Calculated properties

tetragonal ScZr<sub>2</sub>Mn (I4/mmm, tetragonal) by r2SCAN -> elastic modulus c<sub>11</sub> 85.4 GPa, elastic modulus c<sub>12</sub> 73.2 GPa, elastic modulus c<sub>13</sub> 59.6 GPa, elastic modulus c<sub>33</sub> 107 GPa, elastic modulus c<sub>44</sub> 52.8 GPa, elastic modulus c<sub>66</sub> 44.1 GPa
C4H13Na5O16P2 (C2/c) by r²SCAN+rVV10 -> elastic modulus c<sub>46</sub> 1.0 GPa
monoclinic Pd<sub>4</sub>Pt<sub>5</sub>Zn<sub>2</sub> (C2/m, monoclinic) by r2SCAN -> elastic modulus c<sub>46</sub> 15.7 GPa
Chevrel-phase LuMo<sub>6</sub>Se<sub>8</sub> by r2SCAN -> elastic modulus c<sub>11</sub> 110 GPa, elastic modulus c<sub>12</sub> 49.8 GPa, elastic modulus c<sub>13</sub> 60.1 GPa, elastic modulus c<sub>33</sub> 212 GPa, elastic modulus c<sub>44</sub> 47.3 GPa, elastic modulus c<sub>14</sub> 16.0 GPa
orthorhombic Ca<sub>2</sub>ZrRh<sub>3</sub> (Cmmm, orthorhombic) by r2SCAN -> elastic modulus c<sub>44</sub> 38.5 GPa, elastic modulus c<sub>55</sub> 38.5 GPa, elastic modulus c<sub>66</sub> 42.1 GPa
Sr4Nb5O15 (C2/m) by r2SCAN -> elastic modulus c<sub>44</sub> 141 GPa, elastic modulus c<sub>55</sub> 101 GPa, elastic modulus c<sub>66</sub> 86.0 GPa, elastic modulus c<sub>15</sub> -37.5 GPa, elastic modulus c<sub>25</sub> 21.0 GPa, elastic modulus c<sub>35</sub> 12.9 GPa
hexagonal Y<sub>2</sub>Cu<sub>2</sub>Te (P-6m2, hexagonal) by r2SCAN -> elastic modulus c<sub>11</sub> 111 GPa, elastic modulus c<sub>12</sub> 63.8 GPa, elastic modulus c<sub>13</sub> 50.4 GPa, elastic modulus c<sub>33</sub> 122 GPa, elastic modulus c<sub>44</sub> 11.8 GPa
CsFeO2 (Fd-3m) by r²SCAN+U -> elastic modulus c<sub>11</sub> 93.9 GPa, elastic modulus c<sub>12</sub> 76.3 GPa, elastic modulus c<sub>44</sub> 40.1 GPa
monoclinic Tl<sub>2</sub>C<sub>2</sub>O<sub>4</sub> (P2<sub>1</sub>/c, monoclinic) by r2SCAN -> elastic modulus c<sub>44</sub> 10.6 GPa, elastic modulus c<sub>55</sub> 14.2 GPa, elastic modulus c<sub>66</sub> 5.4 GPa, elastic modulus c<sub>15</sub> 1.9 GPa, elastic modulus c<sub>25</sub> 8.7 GPa, elastic modulus c<sub>35</sub> -0.5 GPa
C15 LuRh<sub>2</sub> (Fd-3m, cubic) by r2SCAN -> elastic modulus c<sub>11</sub> 251 GPa, elastic modulus c<sub>12</sub> 143 GPa, elastic modulus c<sub>44</sub> 91.9 GPa
La2Te5 (Cmcm) by r²SCAN+rVV10 -> elastic modulus c<sub>44</sub> 17.6 GPa, elastic modulus c<sub>55</sub> 43.1 GPa, elastic modulus c<sub>66</sub> 17.9 GPa
hexagonal YPt<sub>5</sub> (P6/mmm, hexagonal) by r2SCAN -> elastic modulus c<sub>11</sub> 309 GPa, elastic modulus c<sub>12</sub> 157 GPa, elastic modulus c<sub>13</sub> 137 GPa, elastic modulus c<sub>33</sub> 385 GPa, elastic modulus c<sub>44</sub> 72.2 GPa
CaBiO(PO4) (P-1) by r2SCAN -> elastic modulus c<sub>44</sub> 38.8 GPa, elastic modulus c<sub>55</sub> 34.9 GPa, elastic modulus c<sub>66</sub> 35.0 GPa, elastic modulus c<sub>14</sub> 1.3 GPa, elastic modulus c<sub>15</sub> -1.7 GPa, elastic modulus c<sub>16</sub> 10.5 GPa
triclinic Na<sub>2</sub>Cr<sub>2</sub>O<sub>7</sub> (P-1, triclinic) by r2SCAN -> elastic modulus c<sub>45</sub> -7.9 GPa, elastic modulus c<sub>46</sub> 0.4 GPa, elastic modulus c<sub>56</sub> 2.3 GPa
Rb3IO5 (Cmcm) by r2SCAN (remark: elastically unstable) -> elastic modulus c<sub>11</sub> 68.3 GPa, elastic modulus c<sub>12</sub> 15.2 GPa, elastic modulus c<sub>13</sub> 26.8 GPa, elastic modulus c<sub>22</sub> 37.2 GPa, elastic modulus c<sub>23</sub> 25.8 GPa, elastic modulus c<sub>33</sub> 67.4 GPa
tetragonal La<sub>2</sub>Ru<sub>3</sub>RhSi<sub>4</sub> (P-4m2, tetragonal) by r2SCAN -> elastic modulus c<sub>11</sub> 267 GPa, elastic modulus c<sub>12</sub> 115 GPa, elastic modulus c<sub>13</sub> 71.0 GPa, elastic modulus c<sub>33</sub> 155 GPa, elastic modulus c<sub>44</sub> 82.5 GPa, elastic modulus c<sub>66</sub> 120 GPa
SmRh4B4 (P42/nmc) by r2SCAN -> elastic modulus c<sub>11</sub> 438 GPa, elastic modulus c<sub>12</sub> 142 GPa, elastic modulus c<sub>13</sub> 148 GPa, elastic modulus c<sub>33</sub> 412 GPa, elastic modulus c<sub>44</sub> 74.8 GPa, elastic modulus c<sub>66</sub> 103 GPa
rhombohedral Ba<sub>3</sub>TeO<sub>6</sub> (R-3, rhombohedral) by r2SCAN -> elastic modulus c<sub>11</sub> 145 GPa, elastic modulus c<sub>12</sub> 83.2 GPa, elastic modulus c<sub>13</sub> 69.6 GPa, elastic modulus c<sub>33</sub> 139 GPa, elastic modulus c<sub>44</sub> 28.2 GPa, elastic modulus c<sub>14</sub> -22.6 GPa
Ca5Si4 (C2/m) by r2SCAN -> elastic modulus c<sub>46</sub> 1.9 GPa
Ca2ZrIr3 (P63/mmc) by r2SCAN -> elastic modulus c<sub>11</sub> 220 GPa, elastic modulus c<sub>12</sub> 90.3 GPa, elastic modulus c<sub>13</sub> 96.5 GPa, elastic modulus c<sub>33</sub> 229 GPa, elastic modulus c<sub>44</sub> 26.0 GPa
SrZrSi2O7 (C2) by r2SCAN -> elastic modulus c<sub>11</sub> 287 GPa, elastic modulus c<sub>12</sub> 86.7 GPa, elastic modulus c<sub>13</sub> 103 GPa, elastic modulus c<sub>22</sub> 190 GPa, elastic modulus c<sub>23</sub> 119 GPa, elastic modulus c<sub>33</sub> 212 GPa
Cu2C2N3H2Br2 (C2/c) by r2SCAN -> elastic modulus c<sub>11</sub> 26.9 GPa, elastic modulus c<sub>12</sub> 24.0 GPa, elastic modulus c<sub>13</sub> 25.4 GPa, elastic modulus c<sub>22</sub> 53.7 GPa, elastic modulus c<sub>23</sub> 17.2 GPa, elastic modulus c<sub>33</sub> 46.1 GPa
monoclinic C<sub>8</sub>H<sub>7</sub>ClFNO (Cc, monoclinic) by r²SCAN+rVV10 -> elastic modulus c<sub>46</sub> 0.4 GPa
triclinic C<sub>12</sub>H<sub>10</sub>Dy<sub>2</sub>O<sub>16</sub> (P-1, triclinic) by r²SCAN+rVV10 -> elastic modulus c<sub>24</sub> 32.1 GPa, elastic modulus c<sub>25</sub> -1.4 GPa, elastic modulus c<sub>26</sub> 20.9 GPa, elastic modulus c<sub>34</sub> -8.0 GPa, elastic modulus c<sub>35</sub> -17.8 GPa, elastic modulus c<sub>36</sub> 7.7 GPa